Calculated properties

At the r2SCAN+D4 level, C5H4OS2 [P-1, triclinic] shows a density of 1.60 g/cm³. According to r2SCAN, K3 N5 O2 [P-1, triclinic] has a density of 2.13 g/cm³, an energy above competing phases of 60 meV/atom and a cohesive energy of 3.77 eV/atom. According to r2SCAN+rVV10, Bi1 Br6 Cs2 Tl1 [Fm-3m, cubic] has a formation energy of -1.36 eV/atom. According to r2SCAN+U+rVV10, FeBr2Cl [C2/c] has a density of 4.33 g/cm³ and an energy above competing phases of 87 meV/atom. According to PBE, Cr1 Cs2 Pt2 S4 [Cmcm, orthorhombic] has a volume of 28.4 Å³/atom. At the r2SCAN level, Ti4SiC3 [P63/mmc] shows a magnetic moment of 0.00 μB/atom. At the r2SCAN level, Cd1 Cs2 Ge1 I6 [R3m, rhombohedral] shows a volume of 42.9 Å³/atom. At the HSE06 level, Br6 Nb1 Rb2 V1 [P-3m1, trigonal] shows a theoretical least direct gap of 2.78 eV. At the r2SCAN+U level, Br6 Cs1 Fe1 Mo1 [C2, monoclinic] shows a volume of 32.9 Å³/atom. According to r2SCAN, double perovskite Ca2FeReO6 has a theoretical least direct gap of 0.31 eV. In the lab, it shows a band gap of 0.05 eV (monoclinic double perovskite, approximate, below 150 K, photoelectron spectroscopy). At the r2SCAN level, CaGa4N4 [R-3m] shows a formation energy of -0.66 eV/atom. At the r2SCAN+rVV10 level, baddeleyite TiO2 shows a magnetic moment of 0.00 μB/atom.